Formula & Symmetry & Theory & Mean distance from the Ge site to its first shell of neighbours [Å] \\
\hline
ZnInGe3 & Cm & PBEsol & 2.805 \\